[r2SCAN+SOC] ordered Pt4Zn0.5Cd2.5Al [Amm2] (remark: doubtful: it includes the strain energy of another functional's geometry): mixing enthalpy with respect to I4/mmm Pt4Zn3Al and I4/mmm Pt4Cd3Al = 28.90 meV atom⁻¹
[r2SCAN] AlCdZn2Pt4 [Amm2]: mixing enthalpy with respect to I4/mmm Pt4Zn3Al and I4/mmm Pt4Cd3Al = 41.10 meV atom⁻¹